Calculated properties

We ran r2SCAN+D4 on AcCBr (C2/m) and found that its volume is 27.3 Å³ per atom.

When CaCdN (P4/nmm, no. 129) (ISPIN = 1) is calculated with r2SCAN+rVV10, the energy of formation is -0.57 eV per atom.

When hydrogen in an interstitial position in SrSn3S4 (Cm, no. 8) is calculated with r2SCAN, against HSE06's band edges, the defect's donor level, below the conduction-band bottom is 0.46 eV, the interstitial hydrogen's acceptor level above the valence-band top is 1.14 eV and the defect's deepest level, from the nearer band edge is 0.46 eV.

We ran r2SCAN+rVV10 on RbInCl2F2 (P4/mmm, no. 123) and found that its mean electron mass is 0.42 electron masses.

When YGa (Pm-3m) is calculated with r²SCAN, the density is 5.81 g/cm³, the cohesive energy is 4.13 eV/atom and the states at Fermi level is 0.38 per eV per atom.

When La2(CN2)NCl (Cmmm) is calculated with r²SCAN, the mean surface energy of the equilibrium shape is 0.62 J/m², the share of the equilibrium shape on its main form of face is 77 %, the flatness of the equilibrium shape is 1.22, the elongation of the equilibrium shape is 1.53 and the formation energy of a 5 nm particle is -1.490 eV per atom.

When ZrSiS (P4/nmm, no. 129) is calculated with r2SCAN+rVV10, the energy of formation is -1.40 eV per atom.

When substitutional phosphorus on the sulfur site in Mg2SiS4 (Fd-3m, no. 227) is calculated with the study of a defect (r2SCAN, against HSE06's band edges), the defect's formation energy in mid-gap, under the growth that favours it is 1.34 eV.